AgAlSSe in Cc, (010) facet, thickness t = 8.2 Å; PET-OMAD-S+D3(BJ) (machine-learned potential); surface energy per unit area 0.70 J m-2
GeSiO₄ in Pmn2₁, (100) facet, thickness t = 5.6 Å; SevenNet-l3i5 (machine-learned potential); surface energy per unit area 0.72 J m-2